First-principles data

Within DFT-PBEsol, As3Ga3In3P2Sb (P1) is found to have an E_mix (ref. In3Ga3P2Sb4 and In3Ga3P2As4, both C222) of 7.519 meV atom⁻¹.